DFT results

[r2SCAN ΔSCF] zinc-blende Si0.5Ge0.5 (F-43m), (B_{Ge} + H_{i}) complex, an ordered alloy, charge 0, atom: Si with 1 H at 1.62 Å, 3 Ge at 2.39 Å and 1 B at 2.97 Å, 1.6 Å from the defect (remark: such values missed their lab check; one k-point can split like atoms by about 0.3 eV; the frozen core may make Si's shifts 10 to 20% too large; less sure, as charge may have moved towards the hole): final-state (screening) part of the Si 2p shift (relative to the perfect crystal) = -0.05 eV
[PBEsol ΔSCF on HSE06 geometries] Si3N4 on (111) silicon, Si atom (bonded to 4 N at 1.67 to 1.86 Å; 1.7 Å from the defect's centre; 1.5 Å into the amorphous Si3N4 from the interface) at an N dangling bond (backed by two Si) (charge 0; spin moment 1 μB; 0.8 Å into the amorphous Si3N4 from the interface) in a stack (remark: atoms' shifts narrowly missed their lab check; one small model of the interface; not converged with the cell's size; includes a move of the unpaired electrons, which photoemission may not show; the frozen core made Si's shifts 12% too large in test molecules): final-state (screening) part of the Si 2p shift (relative to the same atom without the defect) = -0.24 eV
[PBEsol ΔSCF on HSE06 geometries] GaN/Si3N4 heterostructure formed on the polar surfaces of GaN, Si atom (bonded to 2 N at 1.80 to 1.98 Å and 1 Si at 2.34 Å; 1.4 Å from the defect's centre; 4.2 Å into the amorphous Si3N4 from the interface at the Ga face (0001) of GaN) at an N vacancy (charge -1; 5.1 Å into the amorphous Si3N4 from the interface at the Ga face (0001) of GaN) in a stack (remark: atoms' shifts narrowly missed their lab check; one small model of the interface; includes a wider rearrangement of the stack; the frozen core made Si's shifts 12% too large in test molecules): final-state (screening) part of the Si 2p shift (relative to the mean line inside the amorphous Si3N4 without the defect) = -0.55 eV
[PBEsol ΔSCF on HSE06 geometries] layer of (001)-oriented m-HfO2 with an amorphous SiO2 underlayer, Si atom (bonded to 4 O at 1.58 to 1.81 Å; 2.2 Å from the defect's centre; 4.0 Å into the amorphous SiO2 from the interface) at an O vacancy (charge +2; 3.5 Å into the amorphous SiO2 from the interface) in a stack (remark: atoms' shifts narrowly missed their lab check; one small model of the interface; includes a wider rearrangement of the stack; atoms move off their sites; the frozen core made Si's shifts 12% too large in test molecules): final-state (screening) part of the Si 2p shift (relative to the same atom without the defect) = -0.02 eV
[PBEsol ΔSCF on HSE06 geometries] SiO2 on Si(110), Si atom (bonded to 1 O at 1.67 Å and 3 Si at 2.32 to 2.35 Å; 4.1 Å from the defect's centre; 1.0 Å into the Si from the interface) at a Si vacancy (charge 0; 1.0 Å into the Si from the interface) in a stack (remark: atoms' shifts narrowly missed their lab check; one small model of the interface; atoms move off their sites; the frozen core made Si's shifts 12% too large in test molecules): final-state (screening) part of the Si 2p shift (relative to the mean line inside the Si without the defect) = 0.36 eV
[PBEsol ΔSCF on HSE06 geometries] amorphous SiO2 on an amorphous InGaZnO4 substrate, Si atom (bonded to 4 O at 1.59 to 1.63 Å; 2.7 Å from the defect's centre; 2.2 Å into the amorphous SiO2 from the interface) at an O vacancy (charge +2; 3.0 Å into the amorphous SiO2 from the interface) in a stack (remark: atoms' shifts narrowly missed their lab check; one small model of the interface; includes a wider rearrangement of the stack; atoms move off their sites; the frozen core made Si's shifts 12% too large in test molecules): final-state (screening) part of the Si 2p shift (relative to the same atom without the defect) = 0.02 eV
[PBEsol ΔSCF on HSE06 geometries] Si3N4 with an overlayer of SiO2 (model 2), Si atom (bonded to 3 N at 1.71 to 1.75 Å and 1 Si at 2.33 Å; 0.0 Å from the defect's centre; 5.4 Å into the amorphous Si3N4 from the interface) at a Si dangling bond (backed by three N) (charge -1; 5.4 Å into the amorphous Si3N4 from the interface) in a stack (remark: atoms' shifts narrowly missed their lab check; one small model of the interface; the defect has rebonded away from its first site; the frozen core made Si's shifts 12% too large in test molecules): final-state (screening) part of the Si 2p shift (relative to the same atom without the defect) = -0.22 eV